At the r2SCAN level, Pd7Al in I4/mmm (+1.6% biaxial strain in the (001) plane) (remark: doubtful) shows a strain energy per atom of 3.141 meV/atom.
At the PBEsol level, MoGe₂ (molybdenum germanide) in P6₂22 (+1.5% (0001) biaxial strain, out-of-plane dimension fixed) shows a strain energy per atom of 7.863 meV/atom and an average of the two in-plane principal stresses (tension taken as positive) of 5.428 GPa.